PBEsol ΔSCF on r2SCAN+rVV10 geometries run on α-cristobalite SiO2(101) with 4.9 single silanols per nm², C atom (in C11H24N3Zr; bonded to H, 2 C and Zr; one of 5 alike) of reacted ZrCp(NMe2)3 (turned into C11H24N3Zr (with H from the slab, on O)), coverage 0.61 per nm² (remark: not checked against measurements; other products may be lower) finished: core-level C 1s binding-energy shift (relative to C bonded to H, 2 C and Zr in gaseous ZrCp(NMe2)3) = 0.52 eV